## Ti2InN (P63/mmc), (11-20) surface, 7.6 Å film
r2SCAN+SOC results
work function: 3.52 eV

## Pd4Au5, (100)-cut slab, ≈8-Å-thick layer, film plane {110} in the underlying cubic frame
MGGAC results
work function: 4.90 eV

## TaRu5Si4 (P4/mmm), (101) surface plane, t_film = 8.6 Å
SG4 results
work function: 4.57 eV

## Ca2MgNi2 (Immm), (100) surface plane, t_film = 8.3 Å
WC results
work function: 2.42 eV

## Cu8GaAl2 (P-1), (100) surface plane, t_film = 10.6 Å
r2SCAN results
work function: 4.49 eV

## CaYS2 (P4/mmm), (110) surface plane, t_film = 5.5 Å
PBEsol results
remark: doubtful
work function: 2.35 eV

## TaCoNi2 (I-4m2), (100) surface plane, t_film = 9.1 Å
r2SCAN results
work function: 4.47 eV

## 1T-CrTe2 (P-3m1), sheet, 3 layers
rev-vdW-DF2 results
work function: 5.31 eV

## AgInSn3 (C2/m), (001) surface, 11.6 Å film
LDA results
work function: 4.32 eV

## Mg5In (R32), (10-10) surface plane, t_film = 9.5 Å
PBEsol results
work function: 3.59 eV

## SrMgGa4, (10-10)-cut slab, ca. 12 Å thick, in the ordered crystal's own setting
PBEsol results
work function: 4.16 eV

## YRhAu2 (I-4m2), (100) surface plane, t_film = 6.2 Å
HSE06 results
work function: 3.78 eV

## Mn4AuC2As (P-6m2), (11-20) surface plane, t_film = 5.9 Å
HSE12s results
work function: 4.27 eV

## Zr3Se4 (C2/m), (001) surface plane, t_film = 11.8 Å
r2SCAN results
work function: 4.70 eV

## Rb2AgNbSe4 (Fddd), (100) surface plane, t_film = 7.5 Å
PBEsol results
work function: 3.91 eV

## W2IrPt (P4/mmm), (110) surface plane, t_film = 9.6 Å
HSE06 results
work function: 4.78 eV

## Ca2Mg3La (P4/mmm), (101) surface plane, t_film = 11.1 Å
HSE06 results
work function: 3.03 eV

## Cd4SnS5 (I4/mmm), (001) surface plane, t_film = 13.6 Å
SOGGA results
remark: doubtful
work function: 4.23 eV

## Ca2PtP (Amm2), (010) surface plane, t_film = 4.3 Å
HISS results
work function: 2.14 eV

## SrMgPt2Sn (I-4m2), (100) surface plane, t_film = 6.5 Å
TM results
work function: 3.62 eV

## La3Bi7, (010)-cut slab, slab thickness of about 13 Å
HSE06 results
work function: 3.42 eV

## Mo3Ru2Ni (P-6m2), (11-20) surface plane, t_film = 8.2 Å
r2SCAN+rVV10 results
work function: 4.20 eV

## Pd3In (P63/mmc), (0001) surface, 20.4 Å film
LDA results
remark: doubtful
work function: 5.16 eV

## HfNb2MoC4 (C2/m), (010) surface, 7.9 Å film
LDA results
work function: 4.10 eV